Simulation summary

r2SCAN predicts that Bi6ScNb3O18 [P1] has a C24 of -2.6 GPa, a C25 of -2.6 GPa, a C26 of 2.5 GPa, a C34 of -1.2 GPa, a C35 of 0.3 GPa and a C36 of 3.7 GPa.
r2SCAN gives BaSrPdAu [F-43m] a n(Ba 5p) per atom summed over filled states of 6.0, an E_F-referenced center of mass of the occupied Ba 5p partial DOS of -13.96 eV, a n(Pd 4d) per atom summed over filled states of 9.7, an E_F-referenced center of mass of the occupied Pd 4d partial DOS of -2.53 eV, a n(Au 5d) per atom summed over filled states of 9.8 and an E_F-referenced center of mass of the occupied Au 5d partial DOS of -4.71 eV.
r2SCAN predicts that Cd2PdO4 [Pbam] has an average volume per atom of 12.1 Å3/atom.
r2SCAN predicts that Sr3Au4Zn2Al2 [P-3m1] has a lightness (L*) of 80, an a* value of 4, a CIELAB yellow-blue coordinate b* of -3 and a CIELAB chroma C* of 5.
r2SCAN predicts that VW2Mo [Fm-3m] has a V 3d PDOS at E_F (states/eV/V atom) of 0.47, a W 5d PDOS at E_F (states/eV/W atom) of 0.28 and a Mo 4d PDOS at E_F (states/eV/Mo atom) of 0.29.
r2SCAN gives Zn4InGaO7 [P63/mmc] a valence-band separation E_v1 − E_v2 of 0.00 eV.
r2SCAN+rVV10 gives Cs2Li2SnBr6 [C2/m] a formation enthalpy of -1.56 eV/atom.
r2SCAN gives AgAuCr2Se4 [P-6m2] a convex hull distance ΔE_hull of 10 meV/atom, a cohesive energy of 3.49 eV/atom, a ρ of 6.64 g cm⁻³ and a ΔE_f with SOC of -0.556 eV/atom.
r2SCAN+rVV10 predicts that C24H20Cl2O2 [P-1] has an electron effective mass of 3.80 m_0.
r2SCAN gives ScAg2Au [Pmmn] a N(E_F) including spin-orbit coupling of 0.39 per eV per atom.
r2SCAN predicts that Y2Ti4Ga3N3 [C2/c] has a ρλ figure of merit along the worst transport axis of 46.5 ×10⁻¹⁶ Ω m².
r2SCAN+U predicts that PmCrWO6 [P-31c] has an average volume per atom of 12.8 Å3/atom.